MoS$_{8}$VW$_{2}$ (Pmm2), +2% [001] uniaxial strain | r²SCAN+rVV10 | density of electronic states g(E) within roughly 0.4 eV on either side of the Fermi level 0.226 states/eV per atom
wurtzite GaP (P63mc), +2.4% uniaxial strain along [11-20] | rVV10 | strain energy 4.663 meV atom⁻¹ | uniaxial stress (+ tensile, − compressive) 2.936 GPa
BiPd (Pm$\bar{3}$m) | SCAN (remark: doubtful: it includes the strain energy of another functional's geometry) | formation energy from the elements -0.12 eV per atom
AlIn$_{2}$N$_{6}$Sc$_{3}$ (P3m1), (0001) biaxial strain, ε = +0.75% | CHGNet 0.3.0+D3(BJ) (machine-learned potential) | strain energy 1.184 meV atom⁻¹ | mean biaxial stress (tension positive) 2.234 GPa